1. rhombohedral Ba4CdRe2O12 (barium cadmium rhenium oxide) (R3m): r2SCAN mh (∥ ab) 6.4 mₑ, hole eff. mass (c direction) 16 mₑ
2. rhombohedral Na3Y3TcO8 (sodium yttrium technetium oxide) (R-3m): r2SCAN shifted to the HSE06 gap refractive index at 589 nm (E ⊥ c) 1.94, nc(589 nm) 1.79